Simulation summary

Formula  Space group  Method  Formation enthalpy [eV per atom]
Na4HgP2  R-3m, #166  r2SCAN meta-GGA  -0.5